According to r²SCAN, Sc5SiS5 (space group C2/m, no. 12) has a resistivity times mean free path along worst axis of 39.2 ×10⁻¹⁶ Ω m².